Computed values

Crystal  Space group  Method  Single-axis instantaneous local moment (frontier-band DMFT) [μB]
triclinic GeV2O6  P-1  r²SCAN+DMFT on the frontier bands at 600 K  1
Ca2VO3  P-3m1  r²SCAN+DMFT on the frontier bands at 600 K  2.98